DFT results

* V3Ge (Cmcm): DFT-PBEsol bulk modulus B 197 GPa [experiment: V3Ge (A15, Pm-3n): bulk modulus = 176.7 GPa (4 K, adiabatic)]
* Pb7SnSe8 (Fm-3m): DFT-r2SCAN bulk modulus B 52 GPa
* ZrAl2O5 (No. 63): HISS bulk modulus B 179 GPa
* BiAuTe (No. 15): DFT-PBEsol (remark: doubtful: it relaxed to a cell whose proportions differ from the given one's by over 8%) bulk modulus B 40 GPa